DFT results

LDA run on VZn3Cu2 in P4/mmm finished: N(E) within ~0.2 eV of EF = 0.426 states/eV per atom
HSE12s run on Sc4PdNi2Cu in R-3m, +1.5% shear strain between [0001] and [1-100] finished: N(E) within ~0.2 eV of EF = 0.506 states/eV per atom, E_strained − E_unstrained = 0.526 meV atom⁻¹, shearing stress = 0.679 GPa
rVV10 run on Hf3SSe2Te3 in P3m1, -4.5% biaxial strain in the (0001) plane finished: N(E) within ~0.2 eV of EF = 0.290 states/eV per atom, E_strained − E_unstrained = 41.69 meV atom⁻¹, average in-plane stress (σxx + σyy)/2 (tensile > 0) = -5.473 GPa
N12 run on AuAl in P-6m2 finished: N(E) within ~0.2 eV of EF = 0.286 states/eV per atom, mean carrier speed at the Fermi energy = 11.53 10⁵ m/s
LDA run on Zr3GaC in Pm-3m finished: N(E) within ~0.2 eV of EF = 0.454 states/eV per atom
LDA (VWN) run on AgAuS2 in C2/m, -1% uniaxial strain along [100] finished: N(E) within ~0.2 eV of EF = 0.135 states/eV per atom
HISS run on TiAlSi in P3212 finished: N(E) within ~0.2 eV of EF = 0.442 states/eV per atom
HSE run on NbVCN in P-6m2 finished: N(E) within ~0.2 eV of EF = 0.298 states/eV per atom, degree of spin polarisation around EF = 3.25 %, largest single-site spin moment (m_max) = 1.148 μB
WC run on NbRh2Cu in P4/mmm finished: N(E) within ~0.2 eV of EF = 0.243 states/eV per atom, mean carrier speed at the Fermi energy = 4.945 10⁵ m/s
HISS run on HfNi4 in I4/m finished: N(E) within ~0.2 eV of EF = 0.601 states/eV per atom
r²SCAN run on Hf6PtAl2 in P-62m, -2% biaxial strain in the (11-20) plane finished: N(E) within ~0.2 eV of EF = 0.714 states/eV per atom, E_strained − E_unstrained = 11.87 meV atom⁻¹, average in-plane stress (σxx + σyy)/2 (tensile > 0) = -4.868 GPa
LDA run on Ti3Pt5 in P4/mmm finished: N(E) within ~0.2 eV of EF = 0.498 states/eV per atom
TASK run on MnVF6 in R-3 finished: N(E) within ~0.2 eV of EF = 0.550 states/eV per atom, degree of spin polarisation around EF = 100 %, largest single-site spin moment (m_max) = 4.510 μB
optPBE-vdW run on PtTe5 in Cmmm, at 1.5 GPa finished: N(E) within ~0.2 eV of EF = 0.338 states/eV per atom
WC run on TaNbWRu3 in Pm finished: N(E) within ~0.2 eV of EF = 0.455 states/eV per atom
LDA run on delafossite PdCoO2 in R-3m, +1.2% shear strain between [11-20] and [1-100] finished: N(E) within ~0.2 eV of EF = 0.255 states/eV per atom, mean carrier speed at the Fermi energy = 3.476 10⁵ m/s